Computed values

With r2SCAN, we obtain for Y3PdIn2Al3 [P-62m] an orbital-resolved DOS at E_F for Y 4d (eV⁻¹ per Y atom) of 0.47, an orbital-resolved DOS at E_F for Pd 4d (eV⁻¹ per Pd atom) of 0.099, an orbital-resolved DOS at E_F for In 5s (eV⁻¹ per In atom) of 0.010, an orbital-resolved DOS at E_F for In 5p (eV⁻¹ per In atom) of 0.14 and an orbital-resolved DOS at E_F for Al 3p (eV⁻¹ per Al atom) of 0.17.
With r2SCAN, we obtain for Y3RhPtIn3Ge [P-6, No. 174] a free-carrier plasma energy without interband screening of 3.17 eV, a lowest bare plasma energy over all polarisations of 2.45 eV, a lowest-energy plasmon of 13.69 eV, a solar absorptivity of the opaque material of 48 %, a visible transmittance T_vis at a film thickness of 10 nm of 24 % and a hyperbolic bandwidth of 0.00 eV.
Calculations on AuAl [Pnma, No. 62] with r2SCAN yield a wavelength of the reflectance dip of 510 nm and a reflectivity at the bottom of the spectral dip of 61 %.
With r2SCAN, we obtain for Sc2NiPtSb2 [Pm, No. 6] a m_e* of 1.00 m₀.
Calculations on Y2CuS4 [P2_1/c, No. 14] with r2SCAN yield a bulk-to-shear modulus ratio of 2.58, a longitudinal wave speed c_L of 4.77 km s⁻¹, a transverse sound velocity of 2.41 km s⁻¹, a v_m of 2.70 km s⁻¹, a Debye temp. of 297 K and a κ_min of 0.73 W/mK.
With r2SCAN+rVV10, we obtain for Ba2AuP3 [Fmmm, No. 69] an orbital-resolved DOS at E_F for Ba 5d (eV⁻¹ per Ba atom) of 0.18, an orbital-resolved DOS at E_F for Au 5d (eV⁻¹ per Au atom) of 0.11 and an orbital-resolved DOS at E_F for P 3p (eV⁻¹ per P atom) of 0.45.
With r2SCAN+rVV10, we obtain for Sr3SiAs4 [Pnma, No. 62] a calculated minimum direct band gap of 1.41 eV.
With r2SCAN+rVV10, we obtain for ZnIn3AsTe4 [P1] an elastic tensor component C11 of 49.6 GPa, an elastic tensor component C12 of 27.6 GPa, an elastic tensor component C13 of 26.1 GPa, an elastic tensor component C22 of 63.0 GPa, an elastic tensor component C23 of 17.4 GPa and an elastic tensor component C33 of 60.2 GPa.